First-principles data

Compound, Symmetry, System, Method, Remark, E_vac − E_CBM [eV]
zinc-blende SiC, -, "(110) face, 4.6 Å layer with hydrogen surface passivation", PBE0@PBE, -, 1.87
brucite (H2MgO2), -, "two-dimensional structure, 2 layers thick", r2SCAN+rVV10, -, 0.63
La2SO6, C2/c, "(001) face, 8.1 Å thin film", DFT-LDA, -, 1.15
InGaS2, R3m, "two-dimensional structure, 3 layers thick", DFT (PBEsol), doubtful, 5.29
MoSe2, P21/m, "two-dimensional structure, 2 layers thick", r2SCAN+D3(BJ), -, 5.34
Na4H3F, P4/mmm, "(110) face, 11.8 Å thin film", PBEsol+D3(BJ), -, 0.80
GeTiO3, R-3, "sheet, 1 layer", LDA+U, -, 3.78
Zn4Pb3GeO8, -, sheet, DFT (PBE), doubtful, 2.35